Computed values

[ωB97X-D3(BJ)] gaseous Nb(NH2)2F3: dipole moment = 2.80 D